First-principles data

[HSE06] Ti4AlSiN2 in P-6m2, (11-20) surface, 4.4 Å film: calculated band gap = 0.00 eV
[HSE06] SnGe2SiTe2S6 in P1, no. 1: calculated band gap = 2.30 eV
[HSE06] MgZr2Au3, film, in (101) orientation,, about 12 Å thick ({301} on the underlying tetragonal axes): calculated band gap = 0.00 eV
[HSE06] Fe3Al2Si (10-10) in P63/mmc, no. 194, 12.4 Å film: calculated band gap = 0.00 eV
[HSE06] Ti3Ag (1 0 0) in P4/nmm, no. 129, 8.6 Å film: calculated band gap = 0.00 eV
[HSE06] fluorite-type RaF2 (1 1 0), 9.0 Å film: calculated band gap = 6.89 eV
[HSE06] Cs2PuO2Cl4 in C2/m, no. 12: calculated band gap = 2.92 eV
[BLYP] Sc2NbB6 in P6/mmm, no. 191: calculated band gap = 0.00 eV
[HSE12s] Nb2NiGe2 (1 0 0) in C2/m, no. 12, 17.1 Å film: calculated band gap = 0.00 eV
[HSE06] Mg2HfZrRh2Ga2 in P-4m2, no. 115: calculated band gap = 0.00 eV
[HSE06] BaRhPt2Ga4 (10-10) in R-3m, no. 166, 4.9 Å film: calculated band gap = 0.00 eV
[HISS] CsHgInCl6 (11-20) in P312, no. 149, 10.1 Å film: calculated band gap = 4.94 eV
[DD-RSH-CAM] Al2S2Se in I41md, no. 109: calculated band gap = 4.51 eV
[HISS] HgZn3Se4 (11-20) in P3m1, no. 156, 6.1 Å film: calculated band gap = 3.01 eV
[r2SCAN] RhInBi in F-43m, (110) surface, 11.4 Å film: calculated band gap = 0.00 eV
[r2SCAN] MnRhP (0 0 1) in Pnma, no. 62, 14.0 Å film: calculated band gap = 0.00 eV